DFT results

germanium-I, Bi_Ge-V_Ge associate, at the measured lattice, charge 0, spin 1/2, about Cs symmetry, nucleus: Ge with 4 Ge at 2.44 to 2.46 Å, 4.18 Å from the atom with the most spin, mean of 2 alike by HSE06 hybrid DFT (remark: probably depends on the cell's size; sensitive to the k-mesh; rough, as it's sensitive to the k-mesh; the isotropic part lacks core polarization) -> ⁷³Ge isotropic HF parameter a -4.17 MHz, b(⁷³Ge) (hyperfine tensor with A∥ = a + 2b) -1.26 MHz